{"formula": "PuRbSe4", "sg": "P4/nbm", "xc": "r2SCAN+rVV10 shifted to the HSE06 gap", "computed absorption edge offset above Eg [eV]": 0.08, "photon energy hν at the 10 per micron onset of direct absorption [eV]": 2.70, "linear absorption coefficient (direct transitions, 589 nm) [per μm]": 5.2, "theoretical maximum power conversion efficiency of a 0.5 μm thick solar cell from direct absorption [%]": 24.4}
{"formula": "YTm3Li4Se8", "sg": "R-3m", "xc": "r2SCAN shifted to the HSE06 gap", "remark": "4f levels left out", "computed absorption edge offset above Eg [eV]": 1.17, "photon energy hν at the 10 per micron onset of direct absorption [eV]": 3.67, "linear absorption coefficient (direct transitions, 589 nm) [per μm]": 0.00, "theoretical maximum power conversion efficiency of a 0.5 μm thick solar cell from direct absorption [%]": 0.8}
{"formula": "NpGeI6", "sg": "C2/m", "xc": "r2SCAN+rVV10 shifted to the HSE06 gap", "computed absorption edge offset above Eg [eV]": 0.16, "photon energy hν at the 10 per micron onset of direct absorption [eV]": 2.07, "linear absorption coefficient (direct transitions, 589 nm) [per μm]": 12, "theoretical maximum power conversion efficiency of a 0.5 μm thick solar cell from direct absorption [%]": 26.3}
{"formula": "Hf3AgCa3F20", "sg": "P6_3/m", "xc": "r2SCAN shifted to the HSE06 gap", "computed absorption edge offset above Eg [eV]": 0.01, "photon energy hν at the 10 per micron onset of direct absorption [eV]": 2.84, "linear absorption coefficient (direct transitions, 589 nm) [per μm]": 0.00, "theoretical maximum power conversion efficiency of a 0.5 μm thick solar cell from direct absorption [%]": 6.4}
{"formula": "Np2BaCsO7", "sg": "P4/mmm", "xc": "r2SCAN shifted to the HSE06 gap", "computed absorption edge offset above Eg [eV]": 0.06, "photon energy hν at the 10 per micron onset of direct absorption [eV]": 2.38, "linear absorption coefficient (direct transitions, 589 nm) [per μm]": 0.00, "theoretical maximum power conversion efficiency of a 0.5 μm thick solar cell from direct absorption [%]": 14.5}
{"formula": "VAuSe2", "sg": "P6_3/mmc", "xc": "r2SCAN shifted to the HSE06 gap", "computed absorption edge offset above Eg [eV]": 0.18, "photon energy hν at the 10 per micron onset of direct absorption [eV]": 1.65, "linear absorption coefficient (direct transitions, 589 nm) [per μm]": 22, "theoretical maximum power conversion efficiency of a 0.5 μm thick solar cell from direct absorption [%]": 26.9}
{"formula": "SrBa4H10", "sg": "R-3m", "xc": "r2SCAN shifted to the HSE06 gap", "computed absorption edge offset above Eg [eV]": 1.11, "photon energy hν at the 10 per micron onset of direct absorption [eV]": 4.11, "linear absorption coefficient (direct transitions, 589 nm) [per μm]": 0.00, "theoretical maximum power conversion efficiency of a 0.5 μm thick solar cell from direct absorption [%]": 1.8}
{"formula": "W3Te2Se4", "sg": "P3m1", "xc": "r2SCAN shifted to the HSE06 gap + spin-orbit coupling", "computed absorption edge offset above Eg [eV]": 0.54, "photon energy hν at the 10 per micron onset of direct absorption [eV]": 1.85, "linear absorption coefficient (direct transitions, 589 nm) [per μm]": 17, "theoretical maximum power conversion efficiency of a 0.5 μm thick solar cell from direct absorption [%]": 17.4}
{"formula": "ZrTlKTe3", "sg": "P2_1/m", "xc": "r2SCAN+rVV10 shifted to the HSE06 gap", "computed absorption edge offset above Eg [eV]": 0.26, "photon energy hν at the 10 per micron onset of direct absorption [eV]": 1.29, "linear absorption coefficient (direct transitions, 589 nm) [per μm]": 25, "theoretical maximum power conversion efficiency of a 0.5 μm thick solar cell from direct absorption [%]": 17.8}
{"formula": "C8H8Cu2Mo4N4O13", "sg": "P-1", "xc": "r2SCAN+rVV10 shifted to the HSE06 gap", "computed absorption edge offset above Eg [eV]": 0.13, "photon energy hν at the 10 per micron onset of direct absorption [eV]": 2.51, "linear absorption coefficient (direct transitions, 589 nm) [per μm]": 2.4, "theoretical maximum power conversion efficiency of a 0.5 μm thick solar cell from direct absorption [%]": 20.7}
{"formula": "ULi6Se6", "sg": "R-3m", "xc": "r2SCAN+rVV10 shifted to the HSE06 gap", "computed absorption edge offset above Eg [eV]": 0.33, "photon energy hν at the 10 per micron onset of direct absorption [eV]": 2.53, "linear absorption coefficient (direct transitions, 589 nm) [per μm]": 3.3, "theoretical maximum power conversion efficiency of a 0.5 μm thick solar cell from direct absorption [%]": 18.7}
{"formula": "strontium disulfide", "sg": "C2/c", "xc": "r2SCAN+rVV10 shifted to the HSE06 gap", "computed absorption edge offset above Eg [eV]": 0.53, "photon energy hν at the 10 per micron onset of direct absorption [eV]": 3.28, "linear absorption coefficient (direct transitions, 589 nm) [per μm]": 0.00, "theoretical maximum power conversion efficiency of a 0.5 μm thick solar cell from direct absorption [%]": 5.6}